Q: What does r2SCAN give for tetragonal Zr4NiSi [P4/mcc]?
A: The E_form is -0.53 eV/atom.

Task: estimate the r2SCAN result for orthorhombic NbNi2Pd [Pmmn].
Answer: E_form -0.28 eV/atom

Task: estimate the r2SCAN result for triclinic KAg2PtF8 [P-1].
Answer: E_form -1.72 eV/atom

Task: estimate the r2SCAN result for tetragonal LaRh2Al2 [I4/mmm].
Answer: E_form -0.92 eV/atom

Task: estimate the r2SCAN+rVV10 result for monoclinic C17H17ClIN3O [Cc].
Answer: E_form -0.05 eV/atom

Q: What does r2SCAN give for orthorhombic TmRh4Ge2 [Pnma]?
A: The E_form is -0.83 eV/atom.

Q: What does r2SCAN+rVV10 give for triclinic C16H16Cl4N2O6U [P-1]?
A: The E_form is -0.58 eV/atom.

Task: estimate the r2SCAN+U result for triclinic MgMo2O2(PO4)2 [P1].
Answer: E_form -2.42 eV/atom

Task: estimate the r2SCAN result for tetragonal TaNb6 [I4/mmm].
Answer: E_form 0.00 eV/atom

Task: estimate the r2SCAN result for orthorhombic MnIr3Al4 [Pmmm].
Answer: E_form -0.83 eV/atom

Q: What does r2SCAN give for Mg16AuAl12 [Cm]?
A: The E_form is -0.06 eV/atom.

Q: What does r2SCAN give for rhombohedral thallium hexafluorophosphate [R-3]?
A: The E_form is -2.71 eV/atom.

Task: estimate the r2SCAN result for orthorhombic MgCo6As2P2 [Amm2].
Answer: E_form -0.37 eV/atom

Q: What does r2SCAN give for LaY5S6 [C2/m]?
A: The E_form is -2.28 eV/atom.

Q: What does r2SCAN give for monoclinic Nb4Ni2In5 [P2/m]?
A: The E_form is -0.09 eV/atom.

Q: What does r2SCAN give for tetragonal Zr2TaIn [P4/mmm]?
A: The E_form is -0.17 eV/atom.